Computed values

V4Mo5 (space group I4/mmm) / HSEsol / N(E) within ~0.2 eV of E$_F$: 0.554 states/eV per atom
Co3PtPd2, (100) film, about 11 Å thick (on the ordered crystal's own axes), with Ni for the outermost Pd / HISS / N(E) within ~0.2 eV of E$_F$: 0.225 states/eV per atom / spin polarization near the Fermi level: -7.47 % / maximum spin magnetic moment on a single atom: 2.412 μB
V2WSi2 (space group P4/mbm) / HSE06 / N(E) within ~0.2 eV of E$_F$: 0.492 states/eV per atom
Zn$_5$Mn$_2$ (space group No. 15), (100) surface plane, 11.7 Å thick film / r2SCAN+rVV10 (remark: not the ground state) / N(E) within ~0.2 eV of E$_F$: 0.449 states/eV per atom / spin polarization near the Fermi level: -42.26 % / maximum spin magnetic moment on a single atom: 3.921 μB
GaRh$_2$CaSi (space group No. 107), (100) surface plane, 6.2 Å thick film / PBEsol / N(E) within ~0.2 eV of E$_F$: 0.646 states/eV per atom
PtCu6 (space group I4/mmm), (001) surface, 11.4 Å film / HSE06 / N(E) within ~0.2 eV of E$_F$: 0.253 states/eV per atom
In$_4$PtSc$_5$ (space group No. 123), (101) surface plane, 9.6 Å thick film / HSE12s / N(E) within ~0.2 eV of E$_F$: 0.603 states/eV per atom
Pd$_2$Te$_3$ (space group No. 164) / r2SCAN / N(E) within ~0.2 eV of E$_F$: 0.538 states/eV per atom
Rh$_2$Cr (space group No. 63) / HSE12s / N(E) within ~0.2 eV of E$_F$: 0.737 states/eV per atom
In$_3$Mg$_2$Ca$_3$ (space group No. 71), (010) surface plane, 4.9 Å thick film / PBEsol (remark: doubtful) / N(E) within ~0.2 eV of E$_F$: 0.480 states/eV per atom
InTi$_2$ (space group No. 194), (11-20) surface plane, 7.0 Å thick film / LDA / N(E) within ~0.2 eV of E$_F$: 1.727 states/eV per atom
Ag, (311) slab, around 10 angstroms thick, outermost silver swapped out for aluminum / r2SCAN / N(E) within ~0.2 eV of E$_F$: 0.334 states/eV per atom
Mg4PdAl, (100) film, about 10 Å thick, with In for the outermost Mg / MS-B86bl / N(E) within ~0.2 eV of E$_F$: 0.381 states/eV per atom
Sn$_3$Ru$_4$Sc (space group No. 139), (100) surface plane, 9.0 Å thick film / HSE06 (remark: doubtful) / N(E) within ~0.2 eV of E$_F$: 0.250 states/eV per atom
ZnNiPd$_2$Sc$_4$ (space group No. 166), (11-20) surface plane, 11.5 Å thick film / optPBE-vdW / N(E) within ~0.2 eV of E$_F$: 0.832 states/eV per atom
Al$_2$Sc$_6$O (space group No. 225), (111) surface plane, 15.2 Å thick film / r2SCAN / N(E) within ~0.2 eV of E$_F$: 1.114 states/eV per atom
Ca3Pt4Si2 (space group C2/m), (010) surface, 6.4 Å film / r2SCAN+SOC / N(E) within ~0.2 eV of E$_F$: 0.464 states/eV per atom
LaBaTe$_2$ (space group No. 166), (10-10) surface plane, 5.4 Å thick film / r2SCAN / N(E) within ~0.2 eV of E$_F$: 0.682 states/eV per atom
In$_3$Zr$_5$ (space group No. 69), (110) surface plane, 10.2 Å thick film / r2SCAN / N(E) within ~0.2 eV of E$_F$: 1.175 states/eV per atom
Cu$_3$Ag$_7$ (space group No. 123), (101) surface plane, 8.5 Å thick film / r2SCAN+SOC / N(E) within ~0.2 eV of E$_F$: 0.303 states/eV per atom
eta-Sn$_4$Au (space group No. 68), (100) surface plane, 13.1 Å thick film / r2SCAN (remark: doubtful: the k-mesh, or the interpolation on it, may be too coarse) / N(E) within ~0.2 eV of E$_F$: 0.496 states/eV per atom
NiHf$_4$Ge$_4$ (space group No. 12), (110) surface plane, 6.9 Å thick film / PBEsol / N(E) within ~0.2 eV of E$_F$: 0.742 states/eV per atom
AlZnY$_4$, (101) slab, film thickness ~10 Å / MS-PBEl / N(E) within ~0.2 eV of E$_F$: 1.211 states/eV per atom
Bi$_2$ZnSr$_6$ (space group No. 189), (10-10) surface plane, 22.9 Å thick film / HSE12 (remark: doubtful) / N(E) within ~0.2 eV of E$_F$: 0.358 states/eV per atom